Calculated properties

Q: What does HSE give for a-ZrO2/a-SiO2 interface with a nearby oxygen vacancy (within a-SiO2, 3.1 Å beyond interface 1, first shell of 2 Si) (remark: one site in one model; a metastable level; this method missed its lab check; includes rebonding)?
A: The vertical level above valence band of amorphous ZrO2 (charge +1 to +2) is 0.94 eV, the relaxation energy after the vertical transition (charge +1 to +2) is 2.37 eV and the mass-weighted displacement ΔQ between the charge states (+2/+1) is 14.1 amu^½ Å.

Task: estimate the HSE result for a-ZrO2/a-Al2O3 interface with a nearby oxygen vacancy (within a-Al2O3, 3.1 Å beyond interface 2, first shell of 3 Al) (remark: one site in one model; a metastable level; this method missed its lab check; includes rebonding).
Answer: vertical level above valence band of amorphous ZrO2 (charge +1 to 0) 5.24 eV, relaxation energy after the vertical transition (charge +1 to 0) 1.57 eV, vertical level above valence band of amorphous ZrO2 (charge 0 to +1) 1.99 eV, relaxation energy after the vertical transition (charge 0 to +1) 1.69 eV and mass-weighted displacement ΔQ between the charge states (+1/0) 8.6 amu^½ Å